First-principles data

| Crystal | Space group | Functional | Remark | ΔHf [eV per atom] |
|---|---|---|---|---|
| TaHf₂Mo₃Al₂ | C2 | r2SCAN+D3(BJ)-ATM | - | -0.17 |
| KCO₃ | R3̄c | HSE06 | - | -1.26 |
| Ti₂AgAl₈ | P4/mmm | r²SCAN | - | -0.24 |
| Ge3S2Se4 | P3m1 | LDA | doubtful: it includes the strain energy of another functional's geometry | -0.16 |
| Ga₃Al₂AsSb₄ | R3m | LDA | doubtful: it includes the strain energy of another functional's geometry | -0.14 |
| Al₂Ge₂O₇ | C2/m | r²SCAN | - | -2.43 |
| Li2MgHgAs2 | P-4m2 | PET-OMAD-S (machine-learned potential) | - | -0.53 |
| CsAu₃S₂ | P3̄m1 | r²SCAN | - | -0.58 |
| Au2InPdSb2 | R3m | GGA-PBEsol | - | -0.08 |
| MgHgSeTe | Cm | SevenNet-l3i5 (machine-learned potential) | - | -0.59 |
| WMoPt₂ | P4/mmm | LDA | - | -0.25 |
| LiAu₂SbS₄ | I4̄ | HSE06 | - | -0.26 |
| Mg3Zn3Se5Te | P3m1 | r²SCAN | - | -1.09 |
| δ-Pd₂Al₃ | P3̄m1 | RPA@r2SCAN | - | -0.81 |
| Lu₂B | Fm3̄m | r²SCAN | - | -0.08 |
| AgTlSiSe4 | I-4 | GGA-PBEsol | - | -0.28 |